First-principles data

Within DFT (PBEsol), the (100) surface of PbCd2S3 (space group Imm2) (8.4 Å film) is found to have a surface energy of 0.30 J/m2. the RuNiGeSi (1 0 0) surface (space group P2_1, monoclinic) (film 4.7 angstroms in thickness) was studied in DFT (r2SCAN), where its mean distance to the nearest neighbour equals 2.386 Å, its distance between the film's outermost nuclei equals 3.161 Å and its shortest distance between two atoms equals 2.365 Å. Within DFT (PBE), the PbCdSeTe (11-20) surface (space group R3m, rhombohedral) (film 6.5 angstroms in thickness) is found to have a surface energy of 0.17 J/m2. Within r²SCAN+D3(BJ)-ATM, a N-on-O substitution in cubic SrTiO3 (1 in every 24 substituted) is found to have a net spin moment of the cell of 1 μB and a largest spin moment on one atom of 0.545 μB.